According to ωB97M-V/SMD//B3LYP-D4 with no outer waters, the monocation [Y(HPO4)(H2O)8]⁺ in water solution (capped square antiprismatic, singlet, ligand bound by 1 phosphoryl O, protonated at phosphoryl O; ligand, in any protonation state: phosphate) has a Wiberg bond order from Y to the ligand's phosphoryl O of 0.48, a lowest Wiberg index between yttrium and an aqua ligand of 0.23 and a max Wiberg BO for Y–aqua bonds of 0.30.
According to DFT-HSE06, a substitutional Nb impurity at the Mg site in MgO (magnesium oxide) (lowest-energy structure taken separately for each charge) (remark: the supercell may bias an open shell's anisotropy; not checked against measurements) has a CTL (+3/+2) referenced to the valence band edge, cell volume changed hydrostatically by -1.5% of 2.612 eV, a CTL (+3/+2) referenced to the valence band edge, cell volume changed hydrostatically by +1.5% of 2.724 eV, a (+3/+2) transition level above the valence band maximum under -2% biaxial (001) in-plane strain, for the lowest-energy orientation of 2.514 eV, a (+3/+2) transition level above the valence band maximum under +2% biaxial (001) in-plane strain, for the lowest-energy orientation of 2.722 eV, a CTL (+3/+2) from the valence band edge at -1% strain, [110] uniaxial loading, most favourable orientation of 2.608 eV and a CTL (+3/+2) from the valence band edge at +1% strain, [110] uniaxial loading, most favourable orientation of 2.638 eV.
At the DFT-r2SCAN level, substitutional C on the Si site at a perfect screw dislocation in Si (silicon) (Fd-3m) (Burgers vector 1/2⟨110⟩, line along ⟨110⟩, core structure: glide set, reconstructed with a double period, one defect per 15.4 Å of line) shows a distance between carbon and its closest atom in the bulk, charge 0 of 2.01 Å, a Löwdin charge of C in the bulk, charge state 0 of -0.77 e and a bulk defect relaxation volume (q = 0) of -25.1 Å3.
At the scalar-relativistic LDA level, an isolated pair of neutral Si and Re atoms (lowest electronic state found, relative to the separate atoms) (remark: not checked against measurements) shows an interaction energy at a separation of 0.6 Å of 809.7 eV, an interaction energy at a separation of 0.7 Å of 475.8 eV and an interaction energy at a separation of 0.8 Å of 292.7 eV.
At the B3LYP-D4/C-PCM with no outer waters level, [NiCl2(H2O)4] (solvent: water) (octahedral structure, 2S + 1 = 3) shows a highest harmonic vibrational frequency of 3810 cm⁻¹.
According to B2GP-PLYP-D3(BJ)//ωB97X-D3(BJ), dissociative electron ionisation of an isolated FeS2 molecule into FeS⁺, atomic sulfur and 2 outgoing electrons (remark: not checked against measurements; a ground state's spin is unsure) has a thermodynamic energy threshold E_thr at 0 K of 10.48 eV.
At the PW6B95-D3(BJ)//ωB97X-D3(BJ) level, the gas-phase oxidative addition Ru(C2H5)Cp(CO) + SiH4 → RuH(C2H5)(SiH3)Cp(CO) (remark: the same calculation in ωB97M-V missed its lab check on activation energies; part of the path wasn't followed, so the barrier may be higher) shows an enthalpy of the singlet transition state relative to the separated reactants at 298 K of 45.8 kJ mol⁻¹.
At the r2SCAN+rVV10//rev-vdW-DF2 level, Al(CH3CH(CH2)CH3)Cl2* → Al(CH3CH(CH2)CH3)Cl* + Cl* on the Al/Ni-terminated NiAl(110) surface (remark: this method puts whole depositions too far uphill) shows a reaction energy with each species adsorbed separately of 0.26 eV.
At the scalar-relativistic r2SCAN level, a pair of neutral Rb and Ir atoms in vacuum (μ < 0 if Ir is δ−, lowest-energy electronic solution found) shows an electric dipole moment at an internuclear distance of 2.4 Å of -7.28 D.
At the DFT-r2SCAN level, the molecular N2 interstitial defect in a-In2O3 (EF = E_CBM, with respect to N2(g), site bordering a void, geometry at charge 0: N2 molecule, one N with d(N–In) = 2.60 Å, the other without metal bonds) (remark: a learned potential made the glass; not checked against measurements; without dispersion; one site in one model) shows a formation energy at charge 0 of 1.43 eV.
According to HSE06 ΔSCF on r2SCAN geometries, an O atom (of a hydroxyl; neighbours Zn at 2.00 Å (which has 5 O), Ga at 2.05 Å (6 O), In at 2.25 Å (6 O); H at 0.975 Å; 0.97 Å from the defect) at interstitial H (charge -1; as a hydroxyl; nearest metals Zn at 2.5 Å, Ga at 2.8 Å, In at 2.9 Å, Zn at 3.0 Å and Ga at 3.1 Å) in amorphous phase of InGaZnO4 (270 K/ps quench) (remark: a learned potential made the glass; metals trap two of the electrons, and in HSE06 such forms are almost never as stable as charge +1; includes a lasting rearrangement of the glass; without the cell's charged background, about 0.2 eV higher per unit of positive charge) has an O 1s chemical shift in binding energy, referenced to the average of all O sites in the defect-free film of 1.50 eV.
At the B2GP-PLYP-D3(BJ)//ωB97X-D3(BJ) level, the gas-phase ion-pair formation e⁻ + RhCp(CO)(py) → Rh(CO)(py)⁺ + Cp⁻ + e⁻ (py: pyridine) (remark: not checked against measurements; a ground state's spin is unsure) shows a thermodynamic energy threshold E_thr at 0 K of 8.14 eV.